HSE06 predicts that niobium replacing hafnium complexed with silicon replacing hafnium in monoclinic HfO2 (charge -2, spin 1/2, about C1 symmetry, nucleus: Hf with 7 O at 2.04 to 2.23 Å, 5.21 Å from the atom with the most spin) (remark: hardly checked against measurements for such a metal; may be spin-contaminated; the isotropic part lacks core polarization) has a ¹⁷⁷Hf HFC principal value A_ii (lowest in magnitude) of -13.5 MHz, an intermediate-magnitude principal value of the ¹⁷⁷Hf hyperfine tensor of -14.0 MHz and a principal component of A(¹⁷⁷Hf) with the largest absolute value of -16.6 MHz.
HSE06 predicts that aluminum replacing hafnium complexed with carbon replacing oxygen in ordered Hf0.5Zr0.5O2 (Pc) (polar orthorhombic phase, Hf and Zr in alternate (001) planes, charge 0, spin 1/2, on the O site with 2 Hf and 1 Zr at a mean 2.11 Å, about C1 symmetry, nucleus: Hf with 7 O at 2.09 to 2.28 Å, 3.11 Å from the atom with the most spin) (remark: the isotropic part lacks core polarization) has a ¹⁷⁷Hf HFC principal value A_ii (lowest in magnitude) of 21.8 MHz, an intermediate-magnitude principal value of the ¹⁷⁷Hf hyperfine tensor of 21.9 MHz and a principal component of A(¹⁷⁷Hf) with the largest absolute value of 25.3 MHz.